First-principles data

With PBEsol on HSE06 geometries, we obtain for a nearest-neighbor Na_Sr–Sc_Ti pair in tetragonal TiSrO3 (charge -1, spin 1/2, about C1 symmetry) (remark: this charge is never the stable one; some of the distortion may be the host's own) a total net spin on sodium atoms of 0.00 electrons, a total net spin on oxygen atoms of 1.08 electrons, a total net spin on scandium atoms of 0.00 electrons, a total net spin on strontium atoms of -0.01 electrons and a total net spin on titanium atoms of -0.07 electrons.